DFT results

Calculations on the (102) facet of gadolinium palladium silicide (GdPd2Si2) [I4/mmm, no. 139] with r²SCAN yield a surface energy of 1.49 J/m².
Calculations on the (211) facet of cubic BaMoO3 with r2SCAN+rVV10 yield a surface energy of 1.65 J/m².
Calculations on the (110) facet of Sr3In2(AsO4)4 [P21/c, no. 14] with r²SCAN (remark: may be polar) yield a surface energy of 0.81 J/m².
Calculations on the (332) surface of La3Ni4Ga4 [I-43m] with r²SCAN yield a surface energy of 1.30 J/m².
Calculations on the (001) facet of titanium vanadium carbide (TiV2C2) [Immm, no. 71] with PBEsol yield a surface energy of 3.17 J/m².
With r²SCAN, we obtain for the (21-31) facet of ThMn2Co3 intermetallic [P6/mmm, no. 191] a surface energy of 1.82 J/m².
Calculations on the (100) facet of Ag16MnGe7O24 [P1, no. 1] with r²SCAN yield a surface energy of 0.74 J/m².
Calculations on the (111) facet of titanium vanadium oxide (Ti2VO4) [Fdd2, no. 43] with r²SCAN yield a surface energy of 1.42 J/m².
With r²SCAN, we obtain for the (10-10) facet of AgZnPO4 [P63, no. 173] a surface energy of 0.53 J/m².
With r²SCAN, we obtain for the (130) facet of Ca2BiO2(AsO4) [Cmc21, no. 36] a surface energy of 0.62 J/m².
With r²SCAN, we obtain for the (20-21) facet of indium zirconium nitride (InZr4N3) [P63/mmc, no. 194] a surface energy of 1.94 J/m².
Calculations on the (11-26) facet of cadmium tin bismuth arsenide (CdSnBiAs) [R3m, no. 160] with RPBE (remark: perhaps lowered by a distortion) yield a surface energy of 0.10 J/m².
With r2SCAN+U, we obtain for the (100) facet of CuCrTeO6 [Pnn2, no. 34] a surface energy of 0.80 J/m².
Calculations on the (011) facet of SbO(AsO4) [P212121, no. 19] with r²SCAN yield a surface energy of 1.39 J/m².
With r2SCAN+rVV10, we obtain for the (103) facet of Cd4TeSeS2 [I-42m, no. 121] a surface energy of 0.61 J/m².
With r²SCAN, we obtain for the (100) facet of hafnium titanium silicide (Hf2Ti3Si4) [P21/c, no. 14] a surface energy of 2.07 J/m².